First-principles data

HSE gives a complex of a C substitutional on N and a vacant N site in beta-N₄Si₃ [P6₃/m, hexagonal] (on N bonded to 3 Si at 1.73 Å on average and N bonded to 3 Si at 1.74 Å on average, magnetization 0 μB per cell at charge +2 and 1 μB per cell at charge +1, not the lowest-energy form at charge +1) (remark: one charge is never the lowest (negative U)) a mass-weighted displacement ΔQ between the charge states (+2/+1) of 4.12 amu^½ Å and a largest displacement of an atom between the charge states (+2/+1) of 0.54 Å.
HISS predicts that W on Al's site in alpha-Al2O3 [R-3c] (net spin 1 μB at charge +2 and 2 μB at charge +1) (remark: a lower state was found) has a mass-weighted displacement ΔQ between the charge states (+2/+1) of 1.12 amu^½ Å and a largest displacement of an atom between the charge states (+2/+1) of 0.12 Å.
DD-r2SCAN gives antisite Ga on the P sublattice in GaP (spin state with total moment 1 μB for defect charge -1 and 0 μB for defect charge -2) a mass-weighted displacement ΔQ between the charge states (-1/-2) of 2.10 amu^½ Å and a largest displacement of an atom between the charge states (-1/-2) of 0.10 Å.
DD-r2SCAN gives a vacant Ti site in anatase O₂Ti (spin state with total moment 1 μB for defect charge -3 and 0 μB for defect charge -4) (remark: one charge is never the lowest (negative U)) a mass-weighted displacement ΔQ between the charge states (-3/-4) of 2.33 amu^½ Å and a largest displacement of an atom between the charge states (-3/-4) of 0.19 Å.
r²SCAN predicts that Sc on Hf's site next to interstitial Cu in monoclinic HfO2 [P21/c] (net spin 1 μB at charge -1 and 0 μB at charge -2) (remark: one charge is never the lowest (negative U)) has a mass-weighted displacement ΔQ between the charge states (-1/-2) of 2.51 amu^½ Å and a largest displacement of an atom between the charge states (-1/-2) of 0.15 Å.
r²SCAN gives an O substitutional on F in fluorite CaF₂ (spin state with total moment 1 μB for defect charge 0 and 0 μB for defect charge -1) a mass-weighted displacement ΔQ between the charge states (0/-1) of 3.00 amu^½ Å and a largest displacement of an atom between the charge states (0/-1) of 0.23 Å.
HSE gives a Ge substitutional on Y in cubic O₃Y₂ (on Y bonded to 6 O at 2.28 Å on average, magnetization 0 μB per cell at charge +1 and 1 μB per cell at charge 0) (remark: one charge is never the lowest (negative U)) a mass-weighted displacement ΔQ between the charge states (+1/0) of 4.85 amu^½ Å and a largest displacement of an atom between the charge states (+1/0) of 0.87 Å.
HSE gives Pd on Ge's site in rutile GeO2 [P42/mnm] (net spin 0 μB at charge 0 and 1 μB at charge -1) a mass-weighted displacement ΔQ between the charge states (0/-1) of 1.20 amu^½ Å and a largest displacement of an atom between the charge states (0/-1) of 0.13 Å.
HSE gives Na on Zn's site next to a vacancy of O in wurtzite ZnO [P63mc] (net spin 1 μB at charge 0 and 0 μB at charge -1) (remark: one charge is never the lowest (negative U)) a mass-weighted displacement ΔQ between the charge states (0/-1) of 5.31 amu^½ Å and a largest displacement of an atom between the charge states (0/-1) of 0.39 Å.
r²SCAN predicts that Co on Ti's site in tetragonal SrTiO3 [I4/mcm] (net spin 4 μB at charge -1 and 3 μB at charge -2) (remark: the spin is unsure; a lower electronic state was found; depends on the cell's size; may include a distortion of the host itself) has a mass-weighted displacement ΔQ between the charge states (-1/-2) of 1.86 amu^½ Å and a largest displacement of an atom between the charge states (-1/-2) of 0.14 Å.
HSE predicts that a near-interface H_i at the GaN(0001)/Al₂SiO₅ interface (within GaN at 1.8 Å from interface 1, formed by its Ga face (0001) and Al₂SiO₅, bonding changes from 1 N at charge +1 to 1 Ga at charge -1) (remark: one site in one model; its depth differs with its charge; this method missed its lab check; includes rebonding) has a mass-weighted displacement ΔQ between the charge states (+1/-1) of 11.5 amu^½ Å.
HISS gives Li on Ga's site next to Zn on Ga's site in wurtzite GaN [P63mc] (net spin 1 μB at charge 0 and 2 μB at charge -1, in a metastable form at charge 0) (remark: may be a broken-symmetry spin state) a mass-weighted displacement ΔQ between the charge states (0/-1) of 1.99 amu^½ Å and a largest displacement of an atom between the charge states (0/-1) of 0.26 Å.
HSE gives In_Hf near the a-HfO₂/a-In₃GaZn₂O₈ interface (at a depth of 1.2 Å in amorphous HfO₂ from interface 2, 6-fold coordinated by O) (remark: one site in one model; a metastable level; involves a charge at which the stack's own anions bond to each other; this method missed its lab check; includes rebonding) a mass-weighted displacement ΔQ between the charge states (+1/0) of 5.2 amu^½ Å.
HSE predicts that an indium–oxygen divacancy in c-In₂O₃ (on In bonded to 6 O at 2.19 Å on average, magnetization 2 μB per cell at charge +3 and 1 μB per cell at charge +2) (remark: the same atoms are lower as another defect) has a mass-weighted displacement ΔQ between the charge states (+3/+2) of 2.90 amu^½ Å and a largest displacement of an atom between the charge states (+3/+2) of 0.16 Å.
HSE gives a complex of substitutional Pt and a Si interstitial in Si (spin state with total moment 1 μB for defect charge +1 and 0 μB for defect charge 0) (remark: it has rearranged away from the named sites) a mass-weighted displacement ΔQ between the charge states (+1/0) of 1.20 amu^½ Å and a largest displacement of an atom between the charge states (+1/0) of 0.09 Å.
HSE06+D3(BJ) gives an O vacancy near the interface of amorphous Al₂O₃ on one-layer WSe₂ (at a depth of 5.5 Å in amorphous Al₂O₃ from interface 2, 3-fold coordinated by Al) (remark: one site in one model; one charge is only metastable; includes a wider rearrangement of the stack; an unsure charge correction; a lower structure may be missing; this method missed its lab check; includes rebonding) a mass-weighted displacement ΔQ between the charge states (+2/+1) of 18.3 amu^½ Å.
DD-r2SCAN predicts that an Y substitutional on Si in 4H-CSi (Si_k site, net magnetic moment 1 μB when the charge is 0 and 0 μB when it is -1) has a mass-weighted displacement ΔQ between the charge states (0/-1) of 1.60 amu^½ Å and a largest displacement of an atom between the charge states (0/-1) of 0.15 Å.